Relaxed structures from a DFT study of these cases:
- N on O's site with added H near the interface of amorphous Al2O3 on amorphous In3GaZn2O8
- N on O's site near the interface of amorphous Al2O3 on amorphous In3GaZn2O8

They can include metastable forms and reference structures, such as a clean host or a free molecule. Learned potentials proposed many of the starting structures, and made any amorphous part.

A periodic cell (Al52Ga10HIn30NO157Zn20, charge +4), relaxed in r2SCAN:
271
Lattice="11 0 0 0 11 0 0 0 26.1985" pbc="T T T"
O 0.35 10.069 0.222
In 8.283 3.476 0.308
O 7.5 9.414 0.283
In 2.541 3.717 0.638
O 5.549 7.072 0.647
Zn 6.848 0.161 0.831
Zn 3.543 0.324 0.767
O 9.238 5.113 1.09
Ga 5.716 5.183 1.076
In 3.469 7.407 1.121
In 9.363 9.097 1.123
O 5.932 3.146 1.176
O 1.315 7.708 1.221
O 3.832 5.176 1.449
In 0.099 5.997 1.476
Zn 0.059 2.447 1.608
O 9.184 2.276 1.744
O 3.252 9.657 1.743
O 3.266 2.023 1.929
Zn 1.313 9.685 1.964
O 1.013 3.979 2.349
O 5.815 0.075 2.487
O 9.377 7.471 2.469
O 0.845 0.783 2.571
O 8.81 10.55 2.568
Zn 8.417 5.713 2.73
In 5.287 2.097 2.824
O 6.495 5.582 2.816
O 3.944 7.228 3.2
Zn 4.073 5.172 3.429
Ga 10.304 0.116 3.472
Ga 2.314 1.529 3.475
Zn 8.836 2.764 3.542
In 4.284 9.486 3.548
O 0.158 9.423 3.64
O 0.506 6.491 3.706
O 7.133 1.983 3.948
O 9.405 4.516 4.114
Ga 10.124 7.723 4.17
In 7.252 10.679 4.154
O 3.571 0.415 4.298
O 4.656 3.518 4.259
Zn 2.278 7.11 4.26
O 6.115 8.922 4.276
In 0.591 4.42 4.413
O 9.988 1.499 4.596
In 6.357 6.886 4.583
O 1.741 2.547 4.915
O 2.59 5.288 4.885
O 8.496 7.138 5.105
O 2.903 8.734 5.152
Zn 1.131 9.48 5.325
In 6.342 2.896 5.644
O 8.812 10.107 5.614
O 6.755 5.023 5.775
O 6.38 0.492 6.008
O 10.846 8.085 5.978
Zn 4.347 0.506 6.063
In 3.191 3.79 6.082
In 8.883 5.057 6.12
O 5.148 7.013 6.346
In 9.111 1.032 6.434
Zn 1.267 1.508 6.536
O 0.051 4.738 6.536
O 4.574 2.387 6.676
O 8.184 2.99 6.749
O 1.279 10.624 6.797
In 8.829 8.437 6.953
In 3.755 8.301 7.081
Zn 0.362 6.553 7.166
Zn 5.738 5.54 7.378
O 10.687 1.733 7.532
O 4.3 10.309 7.636
O 2.158 2.825 7.723
O 9.337 6.481 7.697
N 1.716 7.766 7.924
In 6.421 10.735 8.029
Ga 0.947 9.538 8.231
O 8.35 0.59 8.346
O 4.113 4.776 8.26
O 7.22 8.775 8.293
In 0.213 3.335 8.691
In 4.062 2.607 8.752
In 7.755 2.789 8.844
O 10.169 9.288 8.819
O 5.972 1.713 8.872
O 6.813 4.867 8.887
H 2.307 4.666 9.26
Zn 8.566 5.706 9.285
O 4.04 8.066 9.264
O 9.374 3.945 9.591
Zn 2.379 7.314 9.733
O 1.543 4.49 9.835
O 1.692 10.056 9.822
In 3.816 10.153 9.884
In 9.488 0.18 10.028
O 3.382 1.227 10.172
In 5.06 5.199 10.192
O 5.926 10.361 10.236
O 10.847 1.72 10.329
Ga 10.307 8.183 10.365
In 6.897 8.463 10.374
O 8.706 7.234 10.513
Zn 1.491 0.843 10.6
O 4.812 3.256 10.736
O 0.749 7.114 10.676
O 8.04 1.635 10.829
Zn 6.108 1.401 10.86
O 3.313 6.293 11.099
O 6.138 6.62 11.208
O 9.88 9.629 11.506
In 9.377 2.936 11.74
Ga 3.602 2.389 11.928
In 1.567 5.302 11.877
O 3.717 9.576 12.024
Zn 8.084 6.318 12.2
O 10.948 4.074 12.33
In 4.569 7.562 12.31
O 2.147 1.276 12.38
O 7.998 4.464 12.482
O 6.339 8.793 12.54
O 5.135 1.389 12.677
O 3.021 3.965 12.748
Zn 5.348 10.443 12.874
O 10.043 1.468 13.28
Ga 9.932 9.042 13.278
O 8.694 7.647 13.46
Ga 0.85 1.438 13.635
In 2.398 9.46 13.628
O 0.6 8.351 13.685
O 1.026 5.642 14.013
O 3.435 7.544 13.967
O 5.681 3.954 14.143
Al 10.992 4.233 14.081
Ga 5.879 2.122 14.243
Al 7.56 4.225 14.191
O 7.683 2.424 14.433
Zn 3.828 4.528 14.358
In 7.156 8.606 14.553
O 6.259 10.525 14.628
O 1.25 10.925 14.584
O 0.957 2.912 14.716
O 9.377 9.956 14.8
O 9.448 4.552 14.858
Al 0.742 7.082 14.926
In 9.131 1.11 15.195
O 7.286 5.713 15.271
O 3.057 9.402 15.675
O 10.189 7.255 15.813
Al 3.648 7.662 15.834
O 5.198 1.612 15.912
O 4.051 5.797 15.872
Al 8.973 5.947 15.884
O 5.636 7.716 15.878
O 1.917 6.916 16.199
Al 6.094 0.099 16.282
O 2.994 3.562 16.253
Al 5.789 5.874 16.329
Al 9.759 8.968 16.288
Al 1.813 10.526 16.274
Al 1.211 2.662 16.487
O 8.065 8.524 16.593
O 10.372 2.089 16.655
Al 2.36 5.222 16.677
O 7.781 0.43 16.755
O 2.049 1.161 16.855
O 0.27 9.72 16.929
Al 4.514 2.913 16.953
O 0.626 4.327 17.062
O 5.742 4.2 17.165
Al 9.76 3.561 17.445
O 8.878 5.135 17.449
O 5.473 9.866 17.373
Al 6.53 8.301 17.463
O 3.853 7.774 17.834
O 8.026 2.878 17.854
O 6.627 6.43 17.919
Al 7.258 4.464 18.081
O 2.569 10.263 18.191
Al 7.89 1.214 18.34
Al 4.077 9.424 18.346
O 4.186 2.063 18.438
O 2.531 5.319 18.433
Al 2.527 1.143 18.692
Al 0.808 9.624 18.667
O 1.393 2.564 18.802
Al 2.705 6.983 18.916
Al 1.106 4.363 19.07
O 1.301 7.994 19.148
O 6.443 0.605 19.175
O 10.167 3.496 19.229
O 6.803 8.566 19.23
O 10.125 9.092 19.272
O 9.305 0.873 19.363
O 0.027 5.733 19.535
O 0.769 0.198 19.575
Al 10.864 1.841 19.56
Al 7.188 6.831 19.661
O 7.482 4.767 19.848
Al 5.049 1.57 19.938
Al 10.64 7.449 19.886
Al 9.394 5.023 20.036
O 8.909 6.811 20.038
O 4.505 9.387 20.144
Al 6.357 10.01 20.294
Al 9.447 10.347 20.273
O 3.34 0.902 20.375
O 3.422 6.796 20.513
O 5.876 2.874 20.939
O 1.835 4.283 20.869
O 5.914 6.418 20.86
O 7.943 10.203 21.096
O 0.405 1.895 21.298
Al 6.099 4.672 21.301
Al 4.79 7.785 21.286
O 5.539 0.395 21.407
Al 0.919 0.177 21.474
Al 3.779 10.531 21.477
Al 2.932 5.487 21.573
O 0.133 7.425 21.62
O 2.077 9.832 21.572
O 9.745 4.637 21.734
O 10.393 10.361 21.746
O 6.116 8.791 21.977
Al 1.375 3.078 22.084
O 4.33 4.588 22.206
Al 6.404 1.736 22.265
Al 1.701 8.182 22.416
Al 0.086 5.72 22.573
O 3.595 8.199 22.616
O 8.098 2.14 22.732
O 1.85 6.31 22.71
Al 7.536 9.496 22.66
O 7.139 4.781 22.823
Al 8.698 3.872 22.946
O 2.76 2.378 22.984
O 0.683 4.054 23.329
O 3.938 10.875 23.316
Al 10.434 9.964 23.448
O 0.967 0.395 23.459
Al 4.103 3.404 23.526
O 8.965 8.848 23.477
O 5.548 2.375 23.695
O 7 10.942 23.666
Al 2.61 0.845 23.89
O 10.048 5.976 23.943
O 0.722 8.771 23.884
O 4.973 6.341 24.143
Al 4.092 7.811 24.245
Al 8.309 1.161 24.25
Al 6.542 5.686 24.254
Al 5.343 10.698 24.383
Al 9.245 7.376 24.485
O 9.771 0.244 24.592
O 9.29 3.501 24.591
Al 0.005 3.961 24.938
O 7.537 7.048 24.855
O 5.313 9.003 24.862
O 3.973 3.368 25.308
Al 0.463 0.63 25.367
O 2.757 7.957 25.374
O 2.289 0.695 25.576
Al 5.638 2.545 25.61
O 6.57 4.531 25.597
O 7.416 1.718 25.681
Al 0.974 8.385 25.663
O 5.138 0.706 25.844
Al 6.51 8.13 25.847
O 0.343 2.369 25.85
O 10.21 7.793 25.896
O 1.01 4.955 26.018

A periodic cell (Al52Ga10HIn30NO157Zn20, charge +4), relaxed in r2SCAN:
271
Lattice="11 0 0 0 11 0 0 0 26.1985" pbc="T T T"
O 0.335 10.096 0.201
In 8.279 3.499 0.293
O 7.514 9.447 0.257
In 2.535 3.765 0.618
O 5.559 7.108 0.623
Zn 3.541 0.353 0.74
Zn 6.851 0.185 0.813
Ga 5.719 5.217 1.041
O 9.207 5.162 1.046
In 3.477 7.451 1.094
In 9.372 9.138 1.102
O 5.94 3.174 1.162
O 1.325 7.755 1.189
O 3.84 5.22 1.418
In 0.063 6.071 1.401
Zn 0.05 2.462 1.573
O 9.179 2.288 1.722
O 3.252 9.701 1.729
O 3.274 2.049 1.901
Zn 1.312 9.706 1.95
O 1.009 4.002 2.275
O 9.373 7.511 2.447
O 5.833 0.082 2.475
O 0.833 0.795 2.531
O 8.821 10.567 2.577
Zn 8.4 5.742 2.703
In 5.301 2.1 2.799
O 6.466 5.621 2.806
O 3.956 7.297 3.167
Ga 2.314 1.512 3.419
Zn 4.163 5.246 3.389
Ga 10.313 0.137 3.477
Zn 8.842 2.763 3.527
In 4.312 9.518 3.521
O 0.528 6.557 3.633
O 0.186 9.46 3.651
O 7.138 1.987 3.94
O 9.385 4.535 4.031
Ga 10.147 7.764 4.144
O 4.7 3.544 4.217
Zn 2.295 7.158 4.227
In 7.276 10.703 4.17
O 3.599 0.456 4.276
In 0.602 4.487 4.293
O 6.131 8.954 4.288
O 9.995 1.511 4.61
In 6.401 6.923 4.601
O 1.705 2.539 4.834
O 2.643 5.316 4.785
O 8.532 7.172 5.091
O 2.909 8.784 5.14
Zn 1.152 9.55 5.357
In 6.383 2.927 5.637
O 8.83 10.133 5.646
O 6.816 5.042 5.765
In 3.201 3.705 5.855
Zn 4.381 0.524 6.041
O 6.393 0.514 6.018
O 10.867 8.131 5.964
In 8.942 5.048 6.075
O 0.075 4.874 6.301
O 5.183 7.019 6.356
In 9.172 1.046 6.479
Zn 1.205 1.623 6.538
O 4.601 2.433 6.66
O 8.195 2.99 6.762
O 1.178 10.705 6.854
In 8.857 8.427 6.955
Zn 0.409 6.573 7.077
In 3.796 8.326 7.053
Zn 5.953 5.671 7.429
O 10.667 1.956 7.561
O 2.169 2.994 7.631
O 4.304 10.333 7.611
O 9.362 6.451 7.689
N 1.765 7.748 7.87
In 6.429 10.745 8.03
Ga 0.945 9.497 8.221
O 4.193 4.852 8.337
H 3.284 5.181 8.319
O 7.218 8.754 8.258
O 8.36 0.577 8.366
In 3.982 2.576 8.698
O 10.171 9.232 8.816
O 5.95 1.746 8.889
In 7.805 2.769 8.857
O 6.825 4.849 8.963
In 0.407 3.114 9.093
O 4.094 8.074 9.25
Zn 8.665 5.63 9.289
O 9.46 3.877 9.667
Zn 2.395 7.39 9.74
O 1.724 9.778 9.881
In 3.856 10.159 9.871
O 3.194 1.157 9.994
In 9.351 0.091 10.108
O 5.96 10.331 10.201
O 1.921 3.78 10.343
In 5.096 5.127 10.328
Ga 10.306 8.108 10.342
In 6.858 8.398 10.318
O 10.821 1.484 10.424
O 0.708 6.931 10.531
O 8.691 7.188 10.505
Zn 1.426 0.508 10.705
O 4.694 3.183 10.726
O 7.977 1.641 10.843
Zn 5.996 1.525 10.888
O 3.302 6.314 11.087
O 6.139 6.595 11.261
Ga 3.041 2.711 11.549
O 9.903 9.551 11.509
In 9.303 2.895 11.825
In 1.508 5.313 11.864
O 3.751 9.59 12.027
Zn 8.087 6.301 12.207
O 2.098 1.313 12.34
In 4.552 7.564 12.317
O 10.864 4.07 12.364
O 7.949 4.456 12.518
O 6.353 8.758 12.535
O 5.278 1.295 12.668
O 2.987 4.088 12.804
Zn 5.45 10.43 12.849
O 10.022 1.42 13.3
Ga 9.942 9.019 13.299
O 8.709 7.617 13.476
Ga 0.835 1.445 13.634
In 2.441 9.482 13.646
O 0.628 8.371 13.682
O 0.962 5.673 13.996
O 3.441 7.562 13.986
Al 10.963 4.252 14.106
Ga 5.876 2.114 14.188
O 5.685 3.953 14.177
Al 7.55 4.227 14.241
Zn 3.839 4.492 14.4
O 7.688 2.429 14.453
In 7.16 8.549 14.568
O 1.28 10.944 14.577
O 0.94 2.922 14.712
O 6.286 10.449 14.652
O 9.384 9.942 14.811
O 9.429 4.551 14.912
Al 0.745 7.102 14.929
In 9.119 1.099 15.214
O 7.28 5.734 15.295
O 3.062 9.411 15.697
O 10.199 7.268 15.825
O 5.215 1.602 15.885
O 4.049 5.802 15.891
Al 8.968 5.975 15.913
Al 3.649 7.667 15.851
O 5.63 7.715 15.899
O 3.002 3.563 16.244
O 1.919 6.918 16.198
Al 6.099 0.09 16.272
Al 9.759 8.973 16.306
Al 1.815 10.54 16.275
Al 5.78 5.878 16.352
Al 1.208 2.669 16.483
O 8.072 8.494 16.61
O 10.374 2.093 16.661
Al 2.365 5.226 16.678
O 7.785 0.418 16.766
O 2.049 1.172 16.852
Al 4.528 2.897 16.932
O 0.273 9.736 16.927
O 0.63 4.338 17.049
O 5.741 4.198 17.171
Al 9.756 3.577 17.429
O 5.477 9.873 17.382
O 8.877 5.156 17.477
Al 6.527 8.306 17.473
O 8.026 2.888 17.841
O 3.849 7.785 17.838
O 6.615 6.431 17.937
Al 7.254 4.47 18.09
O 2.568 10.277 18.193
Al 7.887 1.227 18.338
Al 4.074 9.436 18.344
O 4.189 2.06 18.422
O 2.53 5.329 18.432
Al 2.527 1.157 18.687
Al 0.809 9.638 18.664
O 1.396 2.579 18.793
Al 2.699 6.992 18.915
Al 1.103 4.375 19.065
O 1.298 8.008 19.145
O 6.443 0.62 19.174
O 10.168 3.51 19.214
O 6.804 8.575 19.236
O 10.121 9.105 19.258
O 9.302 0.889 19.358
Al 10.861 1.856 19.545
O 0.027 5.748 19.523
O 0.765 0.214 19.564
Al 7.186 6.843 19.667
Al 5.045 1.581 19.93
O 7.481 4.771 19.854
Al 10.636 7.463 19.877
Al 9.393 5.037 20.017
O 8.908 6.824 20.032
O 4.504 9.4 20.139
Al 6.355 10.025 20.29
Al 9.443 10.361 20.262
O 3.335 0.918 20.371
O 3.423 6.81 20.508
O 5.866 2.886 20.931
O 1.835 4.3 20.859
O 5.912 6.43 20.86
O 7.941 10.22 21.089
O 0.4 1.912 21.284
Al 6.097 4.683 21.293
Al 4.791 7.8 21.278
O 5.534 0.406 21.4
Al 0.916 0.196 21.459
Al 3.775 10.542 21.469
Al 2.931 5.503 21.567
O 0.129 7.442 21.61
O 2.071 9.848 21.556
O 9.746 4.655 21.716
O 10.392 10.376 21.731
O 6.118 8.805 21.973
Al 1.372 3.093 22.07
O 4.327 4.604 22.201
Al 6.403 1.747 22.254
Al 1.698 8.201 22.401
Al 0.084 5.737 22.556
O 3.594 8.228 22.599
O 8.096 2.164 22.709
O 1.848 6.331 22.699
Al 7.536 9.518 22.654
O 7.138 4.8 22.81
Al 8.696 3.893 22.926
O 2.756 2.394 22.972
O 0.682 4.074 23.309
O 3.934 10.892 23.306
O 0.962 0.413 23.44
Al 10.433 9.99 23.434
Al 4.099 3.416 23.513
O 8.967 8.871 23.473
O 7.002 10.974 23.648
O 5.545 2.389 23.684
Al 2.604 0.86 23.873
O 10.043 5.986 23.928
O 0.719 8.793 23.868
O 4.977 6.376 24.119
Al 8.312 1.199 24.233
Al 6.542 5.713 24.233
Al 4.102 7.848 24.225
Al 5.346 10.731 24.367
Al 9.251 7.393 24.471
O 9.768 0.273 24.574
O 9.285 3.509 24.571
O 7.542 7.07 24.837
O 5.326 9.036 24.843
Al 10.998 3.99 24.914
Al 0.458 0.66 25.346
O 3.97 3.391 25.295
O 2.766 8 25.35
O 2.281 0.707 25.557
Al 5.638 2.572 25.597
O 6.561 4.554 25.573
Al 0.982 8.422 25.641
O 7.414 1.743 25.665
O 5.139 0.733 25.832
O 0.349 2.4 25.82
Al 6.522 8.161 25.825
O 10.221 7.801 25.886
O 1 5 25.98

A periodic cell (Al52Ga10HIn30NO157Zn20, charge +3, net moment 1 μB), relaxed in r2SCAN:
271
Lattice="11 0 0 0 11 0 0 0 26.1985" pbc="T T T"
O 0.348 10.143 0.208
In 8.289 3.455 0.316
O 7.534 9.418 0.278
In 2.53 3.668 0.598
O 5.592 7.07 0.642
Zn 3.546 0.276 0.703
Zn 6.833 0.156 0.798
O 9.236 5.123 1.036
Ga 5.714 5.167 1.054
In 3.515 7.432 1.111
In 9.411 9.226 1.113
O 5.947 3.11 1.181
O 1.37 7.832 1.194
In 10.963 6.268 1.286
O 3.823 5.171 1.406
Zn 0.005 2.312 1.536
O 9.151 2.183 1.698
O 3.298 9.651 1.735
O 3.362 1.951 1.795
Zn 1.342 9.753 1.997
O 9.41 7.51 2.39
O 1.287 3.451 2.472
O 5.878 10.949 2.521
O 0.841 0.679 2.618
Zn 8.431 5.702 2.685
O 8.862 10.501 2.707
In 5.272 2.013 2.818
O 6.511 5.548 2.79
O 4.056 7.226 3.19
Ga 2.234 1.766 3.297
Zn 4.042 5.114 3.365
Zn 8.882 2.663 3.508
O 0.575 6.45 3.532
Ga 10.358 0.025 3.647
In 4.27 9.584 3.562
O 0.23 9.346 3.719
O 7.144 1.95 3.918
O 9.411 4.468 4.009
Ga 10.196 7.671 4.094
O 3.635 0.608 4.194
O 4.642 3.486 4.23
In 7.239 10.672 4.199
In 0.575 4.427 4.295
Zn 2.38 7.111 4.259
In 6.269 6.799 4.517
O 10.075 1.489 4.717
O 5.933 8.975 4.733
O 2.561 5.276 4.811
O 1.741 2.597 4.903
O 8.441 7.116 4.947
O 3.049 8.712 5.206
Zn 1.212 9.229 5.458
In 6.354 2.877 5.61
O 8.829 10.155 5.598
O 6.774 4.941 5.789
O 10.842 7.898 5.93
O 6.378 0.624 6.023
Zn 4.264 0.688 6.003
In 3.146 3.784 6.005
In 8.866 4.999 6.013
O 4.978 6.693 6.223
Zn 1.172 1.516 6.324
O 10.965 4.66 6.418
In 9.073 1.027 6.511
O 1.473 10.642 6.638
O 4.573 2.548 6.76
O 8.23 2.949 6.794
In 8.767 8.395 6.759
In 4.644 8.597 6.752
Zn 0.158 6.429 7.231
Zn 5.714 5.412 7.429
O 9.14 6.461 7.602
O 4.294 10.491 7.574
O 10.802 1.248 7.742
O 2.072 2.842 7.688
O 6.897 8.794 7.803
In 6.377 10.922 8.04
Ga 0.523 10.47 8.164
O 8.306 0.648 8.477
O 4.07 4.917 8.576
O 10.015 9.394 8.55
In 3.922 2.632 8.818
In 0.239 3.087 8.814
N 1.194 6.836 8.848
O 5.9 1.811 8.909
In 7.72 2.825 8.878
O 6.819 4.821 8.976
O 4.37 8.11 9.02
Zn 3.108 6.643 9.191
Zn 8.602 5.667 9.261
H 2.254 4.491 9.453
O 9.437 3.908 9.568
O 1.531 10.088 9.631
In 6.498 8.279 9.842
In 3.679 10.055 9.751
O 0.548 7.078 10.033
Ga 10.113 8.295 10.044
O 1.646 4.07 10.082
O 3.306 1.144 10.187
O 5.91 10.301 10.151
In 9.249 0.245 10.291
O 8.514 7.365 10.28
O 10.779 1.65 10.443
In 5.231 4.986 10.458
Zn 1.415 0.703 10.727
O 4.756 3.096 10.838
Zn 6 1.354 10.863
O 7.918 1.75 10.945
O 3.37 6.142 11.146
O 6.1 6.671 11.167
O 9.925 9.59 11.414
In 9.331 3.021 11.814
O 3.616 9.525 11.9
Ga 3.546 2.188 12.001
In 1.752 5.082 11.988
Zn 7.943 6.488 12.082
In 4.452 7.545 12.309
O 10.945 4.1 12.373
O 7.926 4.585 12.408
O 2.12 1.04 12.484
O 5.102 1.275 12.728
O 6.154 8.687 12.711
O 3.012 3.702 12.906
Zn 5.313 10.365 12.886
O 10.005 1.429 13.249
Ga 9.929 9.005 13.228
O 8.654 7.68 13.385
O 0.602 8.307 13.568
In 2.368 9.517 13.601
Ga 0.796 1.38 13.693
O 3.316 7.568 13.974
O 5.685 3.908 14.084
Al 10.998 4.232 14.131
Al 7.528 4.27 14.137
O 1.117 5.58 14.056
Ga 5.917 2.069 14.243
O 7.715 2.456 14.371
Zn 3.839 4.395 14.457
In 7.13 8.615 14.564
O 6.321 10.604 14.635
O 1.141 10.862 14.644
O 0.908 2.864 14.742
O 9.416 4.588 14.784
O 9.383 9.937 14.758
Al 0.789 7.084 14.865
In 9.11 1.101 15.199
O 7.251 5.734 15.241
O 10.197 7.252 15.715
O 3.068 9.438 15.654
Al 8.955 5.963 15.839
Al 3.621 7.676 15.828
O 5.221 1.635 15.934
O 4.031 5.802 15.852
O 5.613 7.727 15.895
O 1.894 6.945 16.206
Al 9.772 8.948 16.247
Al 6.105 0.113 16.304
O 2.987 3.562 16.269
Al 5.766 5.894 16.333
Al 1.801 10.506 16.303
Al 1.188 2.655 16.53
O 8.076 8.497 16.571
O 10.341 2.091 16.676
Al 2.317 5.237 16.67
O 7.797 0.433 16.771
O 2.033 1.149 16.858
O 0.257 9.688 16.948
Al 4.51 2.918 16.98
O 0.599 4.343 17.006
O 5.729 4.217 17.163
O 8.859 5.14 17.394
O 5.476 9.865 17.369
Al 9.748 3.579 17.459
Al 6.537 8.299 17.463
O 3.838 7.771 17.83
O 8.011 2.892 17.862
O 6.629 6.434 17.917
Al 7.255 4.486 18.076
O 2.564 10.25 18.181
Al 4.076 9.417 18.341
Al 7.893 1.231 18.354
O 4.171 2.058 18.45
O 2.507 5.327 18.423
Al 2.503 1.134 18.703
Al 0.801 9.612 18.688
O 1.384 2.595 18.763
Al 2.7 6.981 18.933
Al 1.093 4.397 19.109
O 6.442 0.603 19.165
O 10.16 3.512 19.238
O 1.312 8.002 19.184
O 6.818 8.571 19.22
O 10.137 9.096 19.31
O 9.308 0.886 19.37
O 0.002 5.754 19.502
O 0.786 0.226 19.551
Al 10.861 1.861 19.551
Al 7.203 6.837 19.671
O 7.496 4.774 19.842
Al 5.041 1.553 19.943
Al 10.65 7.45 19.955
Al 9.407 5.059 20.066
O 8.901 6.832 20.085
O 4.513 9.376 20.13
Al 6.362 10.002 20.296
Al 9.447 10.358 20.277
O 3.337 0.877 20.377
O 3.428 6.788 20.522
O 5.917 6.411 20.844
O 5.891 2.859 20.921
O 1.831 4.314 20.888
O 7.947 10.212 21.095
O 0.42 1.923 21.277
Al 6.098 4.666 21.291
Al 4.803 7.775 21.276
O 5.541 0.38 21.399
Al 0.929 0.202 21.467
Al 3.768 10.485 21.48
Al 2.945 5.501 21.617
O 2.057 9.834 21.557
O 0.145 7.427 21.669
O 10.391 10.408 21.743
O 9.768 4.674 21.77
O 6.146 8.777 21.95
Al 1.378 3.098 22.095
Al 6.416 1.723 22.244
O 4.357 4.575 22.184
Al 1.706 8.159 22.405
Al 0.168 5.764 22.597
O 3.627 8.268 22.585
O 8.112 2.13 22.702
Al 7.559 9.476 22.65
O 7.15 4.771 22.811
O 1.94 6.321 22.802
O 2.785 2.383 22.949
Al 8.702 3.854 22.924
O 3.954 10.875 23.31
O 0.982 0.44 23.424
O 0.723 4.069 23.356
Al 10.446 9.963 23.427
Al 4.127 3.398 23.499
O 8.992 8.826 23.477
O 7.026 10.931 23.646
O 5.564 2.356 23.68
Al 2.631 0.86 23.858
O 0.757 8.819 23.889
O 10.192 5.954 24.06
O 5.015 6.372 24.099
Al 8.317 1.164 24.226
Al 6.557 5.678 24.244
Al 4.123 7.825 24.206
Al 5.37 10.693 24.358
Al 9.303 7.359 24.494
O 9.782 0.255 24.56
O 9.275 3.517 24.577
O 5.372 8.999 24.835
Al 10.963 4.097 24.935
O 7.594 7.017 24.857
Al 0.471 0.688 25.304
O 3.982 3.36 25.279
O 2.816 8.019 25.364
O 2.295 0.695 25.536
Al 5.649 2.547 25.601
O 6.551 4.508 25.584
O 7.419 1.709 25.653
Al 1.048 8.496 25.65
O 5.165 0.683 25.831
O 0.37 2.421 25.799
Al 6.554 8.115 25.832
O 10.259 7.838 25.909
O 0.974 4.963 26.148
